{"compound": "Ti/NiAl(110), CsCl-type substrate, one adsorbed Ti atom per cell", "system": "A = 93 Å² per surface cell", "method": "r²SCAN", "average interfacial Al-Ti bond length (added atoms to substrate) [Å]": 2.65, "average interfacial Ni-Ti bond length (added atoms to substrate) [Å]": 2.27}
{"compound": "AlAs", "space_group": "#216", "system": "1/2[11̄0](111) slip, shuffle set, p = 2×10²⁰ cm⁻³", "method": "LDA on r²SCAN geometries", "remark": "not checked against measurements", "unstable stacking fault energy γ_usf with in-plane relaxation also allowed [mJ/m²]": 933}
{"compound": "the gas-phase reaction MoCl5(SMe2) → MoCl5 + Me2S", "method": "ωB97M(2)//PBE0-D3(BJ)", "remark": "this method missed its lab check", "enthalpy of bond dissociation at 298 K [kJ mol⁻¹]": 88.3}
{"compound": "clean Si(001)-(2×1) terraces separated by rebonded SB steps", "system": "reaction SiHCl3(g) → SiCl3* + H* (dissociative adsorption) at two neighbouring rebonded atoms at a step's foot (bare Si and bare Si), 4.73 nm² surface cell", "method": "rev-vdW-DF2//r²SCAN+rVV10", "remark": "r2SCAN+rVV10 missed its lab check on barriers; a structure isn't fully relaxed; its electronic state is in doubt; the steps were kept buckled, though a level form with spins is lower in some methods", "forward reaction barrier from the adsorbed state [eV]": 0.10, "ΔE_TS with reactants at infinite separation as reference [eV]": -0.37, "activation energy of the reverse reaction [eV]": 2.05, "overall activation energy, largest rise from any state to a later one [eV]": 0.10}
{"compound": "InGaZnO₄", "space_group": "#10", "system": "nearest-neighbor V_Zn–Hᵢ pair, Ga and Zn ordered in rows, charge -1, Cs symmetry, local vibrational mode: the highest of 3, mainly a stretch of O-H", "method": "r²SCAN", "KE(defect H)/KE(mode)": 0.94, "fractional contribution to the kinetic energy of the mode from one oxygen atom located 0.98 Å from the defect hydrogen": 0.06}
{"compound": "aqueous [Fe(NH3)2(OH)(H2O)2]⁺", "system": "trigonal bipyramidal, quintet", "method": "B3LYP-D4/C-PCM with no outer waters", "d(Fe–NH3) [Å]": 2.145, "r(Fe-OH) [Å]": 1.923, "length of the Fe–O(aqua) bond [Å]": 2.266}
{"compound": "a-InGaZnO (In:Ga:Zn = 4:1:1)", "system": "O atom (bonded to 2 In and 1 Ga; 3.85 Å from the defect) at interstitial H (charge +1; as a hydroxyl; nearest metals In at 2.4 Å, In at 2.8 Å, In at 2.8 Å, In at 2.9 Å and Ga at 3.0 Å)", "method": "HSE06 on r²SCAN geometries", "remark": "such values missed their lab check; a learned potential made the glass", "¹⁷O quadrupolar coupling constant C_Q [MHz]": 6.18}
{"compound": "pristine Cu(111)", "system": "MoO2Cl2 adsorbed, 0.88 nm² supercell", "method": "optB88-vdW//r²SCAN+rVV10", "remark": "not checked against measurements", "energy of molecular adsorption, with negative values meaning bound [eV]": -0.93}
{"compound": "pristine Ru(0001)", "system": "reaction C6H15O3Si* + H2 → Si(nPr)(OMe)3 + H* at a full inhibitor layer of trimethoxy(propyl)silane (bound by Si(nPr)(OMe)3 → SiC6H15O3* + ½ H2; 1.9 per nm²), 1.57 nm² supercell", "method": "rev-vdW-DF2//r²SCAN+rVV10", "remark": "r2SCAN+rVV10 missed its lab check on layers' densities and losses; the reference surface relaxed to a lower form", "ΔE, separated reactants → adsorbed products [eV]": -0.66, "overall energy change of reaction from isolated reactants to isolated products [eV]": 0.29, "energy required to desorb the gaseous product [eV]": 0.95}
{"compound": "OH-terminated amorphous HfO₂ (6.7 OH nm⁻²)", "system": "reaction [C4H9S]* + HfI4 → I* + [C4H9S]HfI3 at a full inhibitor layer of butanethiol (bound by BuSH + OH* → C4H9S* + H2O; 3.3 per nm²), less one molecule per cell,, in-plane cell area 1.19 nm², pressure of the gas 10 Pa", "method": "transition-state theory on ωB97M-V//r²SCAN+rVV10", "remark": "not checked against measurements; from a constrained structure, not a true saddle; one patch of a glass that a learned potential made; with estimated vibrations", "log10[k(250 °C)/s⁻¹] for the adsorbed precursor state reacting": 11.3}
{"compound": "OSiO(a) → SiO(a) + O(a) on CoSi(100)-Co/Si", "method": "harmonic transition-state theory on RPBE//rev-vdW-DF2", "log10 k_fwd (s⁻¹) at 200 °C": 2.9, "log10 k_fwd (s⁻¹) at 300 °C": 4.6, "log10 k_fwd (s⁻¹) at 400 °C": 5.9, "lg(k_rev/s⁻¹) at 300 °C, site-normalised, unit coverages": 10.1}
{"compound": "β-Si₃N₄", "system": "P_Si defect", "method": "G0W0@r²SCAN + r²SCAN relaxation energies", "remark": "an unsure finite-size correction; the host's gap may be too narrow; not converged with the cell's size; not checked against measurements", "E(3-/-) - E_VBM [eV]": 5.52}
{"compound": "polar Pca2₁ ZrO₂ with cation-site La and anion-site F fractions of 3.12% and 1.56% respectively", "system": "stress-free, one Zr₃₁LaO₆₃F SQS, homogeneous ferroelectric reversal, oxygen shifting across the cation planes via the Pbcm phase", "method": "GGA-PBEsol", "remark": "the same calculation in r2SCAN+rVV10 missed its lab check; real films switch at far lower fields", "intrinsic coercive field from the maximum slope of the switching path, forward [MV/cm]": 14.1, "theoretical intrinsic coercivity from the steepest slope of the polarization-reversal path, backward [MV/cm]": 14.1}
{"compound": "Hf(OMe)4 adsorbed on 4H-SiC(0001), with one OH on each top Si atom", "system": "coverage 1.02 per nm², intact", "method": "ωB97M-V//r²SCAN+rVV10", "remark": "not checked against measurements; an idealized termination; counts from the monomer, though the vapour can be largely dimers", "adsorption energy, defined as E(adsorbate/surface) − E(surface) − E(free adsorbate) [eV]": -1.78}
{"compound": "model native oxide of Mo: a-MoO₃, 4.1 OH nm⁻²", "system": "reaction [C4H9O3P]H* + HfCl4 → [C4H9O3P]HfCl3* + HCl at a full inhibitor layer of butylphosphonic acid (bound by BuPO3H2 + OH* → PC4H10O3* + H2O; 3.4 per nm²), less one molecule per cell,, 1.46 nm² supercell", "method": "r²SCAN+rVV10", "remark": "not checked against measurements; a structure isn't fully relaxed; one patch of a glass that a learned potential made; the reference layer relaxed to a lower form", "overall energy change of reaction from isolated reactants to isolated products [eV]": -1.14}
{"compound": "Au", "space_group": "Fm-3m", "system": "Os on Au's site at the intrinsic stacking fault on (111)", "method": "PBEsol on r²SCAN geometries", "remark": "not checked against measurements; this method finds another magnetic state", "segregation energy at the site closest to the fault plane (negative = bound) [eV]": 0.132, "ΔE_seg (most favorable site near the fault, negative = segregation favored) [eV]": 0.007}
{"compound": "WSi₂", "space_group": "#139", "system": "C11b phase, strained along the (110) normal, no lateral cell relaxation", "method": "r²SCAN", "length of the most stretched Si–Si bond at 0% tensile strain [Å]": 2.628, "length of the most stretched Si–Si bond at 1.2% tensile strain [Å]": 2.653, "length of the most stretched Si–Si bond at 3% tensile strain [Å]": 2.691, "length of the most stretched Si–Si bond at 6% tensile strain [Å]": 2.751, "length of the most stretched Si–Si bond at 9% tensile strain [Å]": 2.813}
{"compound": "P-for-Ni substitution at the (101) twin interface in MnP-type NiSi", "system": "solute concentration at the boundary of 1 atom/1.01 nm²", "method": "RPBE", "remark": "not checked against measurements; the fracture surfaces are metastable", "Rice-Wang strengthening energy per solute atom (positive = strengthening, negative = embrittling), solute in its most stable site on either fracture surface [eV]": -1.49}
{"compound": "exchange reaction MoOCl₃(g) + AlI₃(g) → MoOCl₂I(g) + AlClI₂(g)", "method": "ωB97X-D3(BJ)", "length of the newly formed Mo–I bond in the first product [Å]": 2.56, "Mayer bond index for the Mo-I bond formed in the first product": 1.21, "Hirshfeld partial charge on the Mo atom of the first product [e]": 0.69}
{"compound": "adsorbed Ir monomer on Ti(0001) stretched biaxially by 1.5%", "method": "r²SCAN+rVV10", "remark": "not checked against measurements", "minimum activation energy for surface diffusion by hopping [eV]": 0.210}
{"compound": "antipolar orthorhombic Pbca ZrO₂ with a cerium cation fraction of 6.25%", "system": "epitaxial constraint: polar phase (111), biaxial strain +3%, orientation of lowest energy for this phase, 1 SQS, Zr₃₀Ce₂O₆₄", "method": "HSE06 on r²SCAN+rVV10 geometries", "remark": "not checked against measurements", "ΔE_HOMO relative to the polar Pca2_1 film, aligned at the anions [eV]": -0.02, "CBO with respect to the polar Pca21 film, aligned at the anions [eV]": -0.12}
{"compound": "surface reaction CHNH₂(a) → CNH₂(a) + H(a) on the Si termination of HfSi(210) (unit cell axes b < c < a)", "method": "RPBE//rev-vdW-DF2", "reaction barrier measured from the adsorbed reactant [eV]": 1.16}
{"compound": "gas-phase ion-pair formation e⁻ + GeMe(OMe) → GeMe⁺ + OCH3⁻ + e⁻", "method": "CCSD(T)//ωB97X-D3(BJ)", "remark": "not checked against measurements", "thermodynamic threshold (T = 0 K) [eV]": 9.41}
{"compound": "silanol-terminated SiO₂ (α-cristobalite, (101) face) with 4.9 single ≡Si–OH sites per nm²", "system": "Si atom (in C4H11O3Si; bonded to 3 O, and to O of the surface) of the adsorbed product of the step O-Si(OEt)3* + H2O → O-Si(OH)(OEt)2* + EtOH (earlier: Si(OEt)4 binds at O-H and loses OEt as EtOH), adsorbed at an areal density of 0.61/nm²", "method": "r²SCAN+rVV10", "remark": "the product may have lower forms", "minimum bond distance r_min(Si–O) [Å]": 1.61, "maximum Si–O bond length [Å]": 1.64, "length of the Si-O bond to the substrate [Å]": 1.62, "height along the surface normal, measured from the adsorbate-free slab's topmost heavy atom [Å]": 1.1}
{"compound": "second transition state in the aqueous cleavage of the Si-N bond of SiF3-NHSiH3 (a cluster model of silicon nitride) by acid hydrolysis with H3O⁺", "system": "3 further explicit waters, etchant at 1 mol/L, associative path; at this point: 2 H transfers", "method": "B3LYP-D4/C-PCM", "Si–N_LG distance (LG: leaving group) [Å]": 1.772, "absolute value of the imaginary frequency [1/cm]": 914}
{"compound": "the fcc Cu(111) / Mo-terminated A15 Mo3Al(001) junction", "system": "listed from the bottom up, matched at 18:4 surface cells, strained by up to 2.2%, close-packed rows parallel", "method": "LAK + Landauer transport", "remark": "the same calculation in r2SCAN missed its lab check on sharp joins of pure metals; an idealized interface", "resistance-area product [fΩ m²]": 2.11, "average electron reflection coefficient, incident from the bottom Cu [%]": 73.6, "mean backscattering probability for electrons from the upper Mo₃Al [%]": 50.6, "specific Landauer conductance (per unit area) [×10¹⁵ S/m²]": 0.2940}
{"compound": "splitting of chemisorbed Ir(PF₃) into a iridium adatom and adsorbed PF₃ on Ir(111)", "method": "rev-vdW-DF2", "Ir-P bond length in the transition state (breaking bond) [Å]": 2.77, "magnitude of the TS imaginary frequency with the slab atoms held fixed [1/cm]": 84, "net adsorbate charge at the transition state from Bader analysis [e]": 0.01, "ZPE(TS) − ZPE(reactant state) [eV]": -0.01}
{"compound": "gaseous Hf(NMe2)(OH)⁻", "system": "doublet, anion of: (dimethylamido)(hydroxo)hafnium", "method": "ωB97X-D3(BJ)", "Hf–N distance [Å]": 2.076, "Hf–O distance [Å]": 1.988, "θ_N-Hf-O [deg]": 127}
{"compound": "amorphous In-Ga oxide (In:Ga = 2:1)", "system": "Ga atom (neighbours O at 1.89, 1.91, 2.02, 2.03, 2.10 and 2.23 Å; nearest metal Ga at 2.99 Å; 2.65 Å from the defect) at interstitial H (charge +1; as a hydroxyl; nearest metals Ga at 2.5 Å, Ga at 2.6 Å, Ga at 2.6 Å, In at 2.8 Å and In at 2.9 Å)", "method": "LAK on r²SCAN geometries", "remark": "such values missed their lab check; a learned potential made the glass", "C_Q (e²qQ/h) of ⁷¹Ga [MHz]": -25.7, "quadrupolar asymmetry": 0.76}
{"compound": "the reactant complex of the gas-phase reaction Si(OCH3)3(CH2CH2CH3) + SiF(OSiH3)3 → SiF(OCH3)2(CH2CH2CH3) + Si(OCH3)(OSiH3)3", "system": "singlet; second reactant: a molecular model of a fluoride; surface modeled: silica", "method": "ωB97X-D3(BJ)", "interatomic distance R(Si-O) for the bond cleaved during the reaction [Å]": 1.65, "Mayer bond order for the silicon–oxygen bond that undergoes cleavage in the reaction": 1.08, "interatomic distance R(Si-F) for the bond cleaved during the reaction [Å]": 1.59, "Mayer bond order for the silicon–fluorine bond that undergoes cleavage in the reaction": 1.17, "Si–F separation for the bond created by the reaction [Å]": 3.89, "Mayer bond order (MBO) of the Si–F bond created during the reaction": 0.00}
{"compound": "the gas-phase ligand exchange Al(CH3CH(CH3)O)(CH3)2 + Zn(C2H5)2 → Al(CH3CH(CH3)O)(C2H5)(CH3) + Zn(C2H5)(CH3)", "method": "PW6B95-D3(BJ)//ωB97X-D3(BJ)", "remark": "not checked against measurements", "heat of reaction ΔH at 298 K [kJ mol⁻¹]": -2.0}
{"compound": "bond scission of adsorbed SiSiSi that gives Si₂* and Si* on rhodium (111)", "method": "rev-vdW-DF2", "remark": "this method missed its lab check; an adsorbate's atoms are at most weakly bonded to each other", "reaction barrier measured from the adsorbed reactant [eV]": 0.12}